DFT results

amorphous SiO₂ with 4.1×10¹⁴ OH/cm², reaction Mo(CO)6 → Mo(CO)5* + CO at a full inhibitor layer of (dimethylamino)trimethylsilane (bound by SiMe3(NMe2) + H* → SiC3H9* + C2H7N; 2.8 per nm²), less one molecule per cell,, 1.45 nm² periodic slab, gas held at 10 Pa by transition-state theory on ωB97M-V//r²SCAN+rVV10 (remark: not checked against measurements; one patch of a glass that a learned potential made; the slab has a lower form; with estimated vibrations) -> log10 of net reaction events per site per second at 150 °C, disregarding competing reactions -8.2, log10 of net reaction events per site per second at 250 °C, disregarding competing reactions -6.6, log10 of net reaction events per site per second at 350 °C, disregarding competing reactions -5.5